Crystal & Symmetry & System & Theory & Remark & Result \\
\hline
orthorhombic IrNbPtTi & Pmmm & Ir-193 Mossbauer data & r²SCAN & - & Mössbauer quadrupole splitting of iridium 0.29 mm/s; iridium electric field gradient (V$_{zz}$) 1.83 ×10²¹ V/m²; electric field gradient asymmetry η at the iridium nucleus 0.32 \\
TaRhAu2 & I-4m2 & - & r²SCAN & - & tantalum electric field gradient (V$_{zz}$) 4.16 ×10²¹ V/m²; magnitude of the Ta quadrupole coupling constant 319 MHz; highest ν$_{NQR}$(Ta) 68.4 MHz \\
orthorhombic IrKO$_6$Pu & Imma & - & r2SCAN+U & - & magnitude of the Ir quadrupole coupling constant 199 MHz; highest ν$_{NQR}$(Ir) 99.6 MHz \\
strontianite (strontium carbonate) & - & S-on-O substitution, site 4c at 0.1 0.25 0.59, in the growth that favours it most & r2SCAN with HSE06 band edges & further charges may be stable & defect formation energy at the valence band maximum (q = +1) -0.29 eV \\